Simulation summary

With revPBE, we obtain for Si4CGe3 (space group Amm2, No. 38) (remark: doubtful: it includes the strain energy of another functional's geometry) an energy of formation of 0.29 eV/atom.

With DFT-PBEsol, we obtain for AlCoPtNi (space group Pmmm) (-1% uniaxial strain along [001]) a density of states within about 0.2 eV of the Fermi level of 1.024 states/eV per atom, a mean Fermi velocity of 2.383 10⁵ m/s, a spin polarisation near the Fermi level of -57.09 %, a largest spin moment on one atom of 1.211 μB, an energy relative to the unstrained cell of 0.471 meV/atom and a uniaxial stress, positive in tension of -1.254 GPa.

Calculations on PtAg3 (space group Pm-3m) with DFT-PBE yield a volume of 17.1 Å³/atom.

With PET-OMat-S (machine-learned potential), we obtain for intermetallic Ir3Co7 (space group P3m1, No. 156) (+1% biaxial strain in (0001), no Poisson relaxation) an energy relative to the unstrained cell of 3.919 meV/atom and a mean in-plane stress, positive in tension of 5.016 GPa.

Calculations on SnPtS2Se2 (space group Pm, No. 6) (at p = 2 GPa) with PBE+D3(BJ) yield a volume of 20.3 Å³/atom.

Calculations on a sheet of SnGeSeTe (uniaxial strain of -1.6% parallel to the shortest primitive vector) with rev-vdW-DF2 yield an energy relative to the unstrained cell of 0.556 meV/atom and a uniaxial stress, positive in tension of -0.595 N/m.

With DFT-PBE, we obtain for strontium lead zirconium oxide (SrPbZr2O6) (space group Pmm2, No. 25) ((010) plane strained biaxially by -0.8%) (remark: doubtful) a mean electron mass of 1.23 m_e.

With r²SCAN+rVV10, we obtain for W3MoSe4Te4 (space group Pm) a shortest distance from Te to its first shell of neighbours of 2.691 Å and a longest distance from Te to its first shell of neighbours of 2.818 Å.

With DFT-PBEsol, we obtain for niobium tungsten selenide (NbWSe4) (space group P-6m2, No. 187) (remark: doubtful: it includes the strain energy of another functional's geometry) an energy of formation of -0.73 eV/atom.

With vdW-DF, we obtain for LiNbCl6 (space group R-3) (-2.4% uniaxial strain along [0001]) (remark: doubtful) a hole mass (harmonic mean over directions) of 1.240 m_e.

Calculations on face-centered cubic Au (at p = 8 GPa) with DFT-r2SCAN yield a density of states within about 0.2 eV of the Fermi level of 0.258 states/eV per atom, a mean Fermi velocity of 14.56 10⁵ m/s, a Drude plasma energy (mean over directions) of 9.456 eV and a resistivity times mean free path, ρλ (mean over directions) of 8.126 10⁻¹⁶ Ω m². Measurements on Au (Fm-3m) at ambient pressure find a plasma energy of 8.6 eV (Drude fit to optical data).

Calculations on chromium manganese arsenide (CrMnAs2) (space group Pmc21, No. 26) with DFT-PBEsol yield an energy of formation of -0.26 eV/atom.

With CHGNet 0.3.0 (machine-learned potential), we obtain for cubic BN (+1.5% [111] uniaxial strain) an energy relative to the unstrained cell of 2.291 meV/atom and a uniaxial stress, positive in tension of 8.670 GPa.

With DFT-PBE, we obtain for AlBNAs (space group R3m) (remark: doubtful: it includes the strain energy of another functional's geometry) an energy of formation of -0.53 eV/atom.

With DFT (LDA), we obtain for indium gallium aluminum nitride (InGaAl2N4) (space group I-4, No. 82) (+2.4% [100] uniaxial strain) a static permittivity of 9.9.

With DFT (LDA), we obtain for cubic perovskite LaAlO3 (-1.5% [111] uniaxial strain) an energy relative to the unstrained cell of 3.200 meV/atom and a uniaxial stress, positive in tension of -6.293 GPa.

Calculations on CsRbSnBr3I3 (space group C2) with WC (remark: doubtful: it includes the strain energy of another functional's geometry) yield an energy of formation of -1.23 eV/atom.

With optB86b-vdW, we obtain for tantalum niobium nitride (TaNb3N4) (space group P-6m2, No. 187) (+1.5% [0001] uniaxial strain) a volume of 11.1 Å³/atom.

With DFT (LDA), we obtain for cadmium zinc sulfide (Cd3ZnS4) (space group Cm, No. 8) a calculated smallest direct gap of 1.095 eV.

Calculations on B2 NaBr with DFT-PBEsol yield a calculated band gap of 2.92 eV. Measurements on NaBr (Fm-3m) find a band gap of 7.7 eV (single crystal).

With DFT-PBEsol, we obtain for rutile IrO2 ((001) plane strained biaxially by -1.5%) a lattice constant a of 4.417 Å, a lattice constant c of 3.196 Å, a density of 11.94 g/cm³, a mean distance to the nearest neighbour of 1.941 Å, a shortest distance from Ir to its first shell of neighbours of 1.941 Å and a longest distance from Ir to its first shell of neighbours of 1.988 Å. As measured, unstrained IrO2 (C4 (rutile) type, P42/mnm) has a = 4.5, c = 3.15 Å. As measured, unstrained IrO2 (P42/mnm) has a density of 11.7 g/cm³.

With HSE06@PBE, we obtain for Li2CaTa2O7 (space group I4/mmm) a calculated band gap of 4.00 eV.

With DFT-r2SCAN, we obtain for a sheet of W2VS4Se2 (remark: doubtful: it includes the strain energy of another functional's geometry) an energy of formation of -0.82 eV/atom.

Calculations on intermetallic Pd5In3 (space group Pbam, No. 55) with PET-OMat-S (machine-learned potential) yield an energy of formation of -0.53 eV/atom.